Computed values

* tetragonal NaTaO3 (P4/mbm, tetragonal): r2SCAN, of the electrons alone, at long wavelengths RI 2.175, birefringence δ 0.002
* rutile (TiO2): PBEsol, of the electrons alone, at long wavelengths RI 2.808, birefringence δ 0.253; vs lab value: refractive index 2.9 (rutile, larger of the two principal indices), size of the birefringence 0.287 (rutile, at 589 nm)